- oxygen vacancy (V_O) close to the interface of indium-terminated InP(001) with Al2O3, 0.1 Å into the amorphous Al2O3 from interface 1, the upper cation-terminated (001) face of InP against Al2O3: r2SCAN (remark: one site in one model; a metastable level in HSE06; includes a wider rearrangement of the stack; a lower structure may be missing; the same calculation in HSE06 missed its lab check) thermodynamic charge transition level ε(+2/+1) referenced to the InP valence band maximum 0.21 eV